Computed values

the Ruddlesden-Popper phase Ba2TiO4 (stress-free) was studied in PBEsol (remark: not checked against measurements), where its energy relative to 1 perovskite BaTiO3 + 1 rock-salt BaO equals -341.7 meV per formula unit.